Formula	Space group	System	Method	Remark	Highest Γ-point phonon frequency [cm⁻¹]
NiSi2	Fm-3m	-0.75% biaxial strain in the (110) plane	PBEsol	without LO-TO splitting	342
Ta2CrIr	P4/mmm	-1.2% biaxial strain in the (001) plane	PET-OMAD-S (machine-learned potential)	without LO-TO splitting	272
CuNbO3	C2/m	+2% biaxial strain in the (001) plane, other dimensions held	r2SCAN	without LO-TO splitting	884
ZnHg2BeTe4	#25	-	r2SCAN	without LO-TO splitting	411
K6O2S	#162	6 GPa	rev-vdW-DF2	doubtful: the pseudopotential, basis or grid may have caused an error; without LO-TO splitting	404
PdSbAs	#31	biaxial ε_∥ = -0.8%, (001) plane	PBEsol	without LO-TO splitting	232
InPd2Gd	#225	biaxial ε_∥ = +2%, (001) plane	PBEsol	without LO-TO splitting	147
SrRaSTe	#160	-	r2SCAN	without LO-TO splitting	178
Zn2CdMgSe4	#160	-	r2SCAN	without LO-TO splitting	309
Cd3Mg2S3Te2	#160	under uniaxial strain of +1.6% in the [11-20] direction, other dimensions fixed	PET-OMat-S+D3(BJ) (machine-learned potential)	without LO-TO splitting	364
Mo2S3Te	#156	-	r²SCAN+rVV10	without LO-TO splitting	395
PdTa	#129	-0.8% uniaxial strain parallel to [100]	HISS	without LO-TO splitting	213